rock-salt MgS (Fm-3m), (001) surface, 10.4 Å film
functional: PET-OMAD-S+D3(BJ) (machine-learned potential)
γ_surf: 0.79 J/m^2

trigonal AlInN2 (P3m1, no. 156), (11-20) slab, slab thickness = 8.3 Å
functional: DFT-PBE
ionization potential (IP): 5.31 eV

GaMo2C MAX phase (P63/mmc, no. 194), W_Mo center, doped with 25% tungsten
functional: DFT-r2SCAN
lattice constant a: 3.064 angstrom
lattice parameter c: 13.07 angstrom
mean dopant-site bond length (CN = 3): 2.117 angstrom
volumetric strain based on volume per atom: 0.035 %

hexagonal Cu5Ca (P6/mmm, no. 191)
functional: DFT (LDA)
calculated E_gap: 0.00 eV